Calculations on the reaction AlI* + 2 F* → Al vacancy + AlF2I(g) at a top Al atom (originally bonded to 6 F) on six-coordinate site of α-AlF3(01-12) (1.92 nm^2 surface supercell) with HSE06-D3(BJ)//r2SCAN+rVV10 (remark: not checked against measurements) yield an energy required for desorption of the etch product of 5.20 eV.

Calculations on the reaction Ga(NMe2)* + 2 F* → Ga vacancy + GaF2(NMe2)(g) at a top Ga atom (originally bonded to 6 F) on GaF3(01-12) (6-fold coordinated site) (2.01 nm^2 surface supercell) with r2SCAN+rVV10 (remark: not checked against measurements; a state may be metastable) yield an energy required for desorption of the etch product of 4.70 eV.

With ωB97M-V//r2SCAN+rVV10, we obtain for the reaction Hf(py)* + 4 F* → Hf vacancy + HfF4(py)(g) (py = pyridine) at a top Hf atom (originally bonded to 6 F; already out on the surface, 6.3 Å from its lattice site) on HfO2(-111) (monoclinic, fluorinated surface, 18.3 F/nm²) (restructured surface, 1.31 nm² supercell) (remark: not checked against measurements; the surface has many rebuilt forms, and lower ones may exist; the surface is metastable, as it has a lower form) an energy required for desorption of the etch product of 3.21 eV.